Simulation summary

When the fragmentation of an isolated Co(SiH3)(CO) molecule into Co(CO)⁻ and SiH3 upon electron attachment is calculated with CCSD(T)//ωB97X-D3(BJ) (remark: not checked against measurements), the thermochemical threshold energy at 0 K is 1.70 eV. We ran HSE06-D3(BJ)//r2SCAN+rVV10 on dicarbonyl(cyclopentadienyl)(ethyl)ruthenium adsorbed on methylated amorphous SiO2 with 2.8 Si-CH3/nm² and 1.4 OH/nm² (model of SiOCH) (1.45 nm² cell) (remark: not checked against measurements; one patch of a glass that a learned potential made; the slab may have a lower form) and found that its molecular adsorption energy (negative if bound) is -0.85 eV. When Mo on Sc's site in L12 Al3Sc in Pm-3m is calculated with RPBE (remark: not checked against measurements), the isotropic principal value of the elastic dipole (positive if it expands the crystal) is -5.5 eV. We ran LAK on r2SCAN geometries on a Ga atom (bonded to 4 O; to 5 O without the defect; 2.25 Å from the defect) at an O vacancy (charge 0; the missing O was bonded to 2 Ga and 1 Zn; nearest metals Zn at 1.5 Å, Ga at 1.6 Å, Ga at 2.3 Å, Ga at 2.5 Å and Ga at 3.4 Å) in amorphous In-Ga-Zn oxide (In:Ga:Zn = 2:1:1) (remark: such values missed their lab check; a learned potential made the glass) and found that its quadrupole coupling C_Q of ⁷¹Ga is 23.8 MHz.